| Formula | Space group | Theory | Result |
|---|---|---|---|
| Mg6ZnVO8 | P4/mmm | r2SCAN+U | vibrational free energy (50 K) 70 meV/atom; vibrational free energy (100 K) 69 meV/atom; vibrational free energy (200 K) 64 meV/atom; vibrational free energy (298 K) 52 meV/atom; vibrational free energy (600 K) -21 meV/atom; vibrational free energy (1000 K) -174 meV/atom |
| SiTe2 | Ibam | r2SCAN+rVV10 | rms displacement along one axis at 298 K (Si) 0.149 Å; rms displacement along one axis at 298 K (Te) 0.164 Å |